{"compound": "tetragonal Sr₂Rh₃CuSb₄", "space_group": "P4̄m2", "method": "DFT (r2SCAN)", "volume-specific absorption cross-section σ_abs/V of a small sphere in H₂O (400–700 nm) [μm²/μm³]": 29, "volume-specific absorption cross-section σ_abs/V of a small sphere in H₂O (700–1350 nm) [μm²/μm³]": 7.5}
{"compound": "monoclinic LaNi₃Cu₉", "space_group": "C2/m", "method": "DFT (r2SCAN)", "mean Bader effective charge QB of La [e]": 1.53, "mean Bader effective charge QB of Ni [e]": -0.25, "mean Bader effective charge QB of Cu [e]": -0.09}
{"compound": "triclinic (B₂H₄Br₂)(H₂)", "space_group": "P1̄", "method": "r2SCAN+rVV10", "hole mass 20° off the a-axis [m_e]": 2.2, "effective mass of holes in a direction inclined at 9° to [011] [m_e]": 3.9, "effective mass of holes in a direction inclined at 23° to [111̄] [m_e]": 4.3}
{"compound": "cubic LaCu₁₂Be", "space_group": "Fm3̄c", "method": "DFT (r2SCAN)", "color coordinate L*": 83, "redness (a*)": 3, "color parameter b*": 4, "chroma (C*ab)": 5}
{"compound": "cubic Sr₂BiFeO₆", "space_group": "Fm3̄m", "method": "r2SCAN+U", "size of the spin moment per iron atom with spin-orbit interaction included [Bohr magnetons]": 3.91}
{"compound": "C9H12Cu2N8O3", "space_group": "P-1", "method": "hybrid DFT (HSE06)", "maximum absolute site-projected moment within Cu spheres [Bohr magnetons]": 0.74}
{"compound": "orthorhombic GdFeON", "space_group": "Pca2₁", "method": "DFT (r2SCAN)", "net magnetic moment μ [Bohr magnetons per atom]": 0.00}
{"compound": "monoclinic CuSnO(AsO₄)", "space_group": "C2/c", "method": "DFT (r2SCAN)", "density ρ [g/cm3]": 5.30}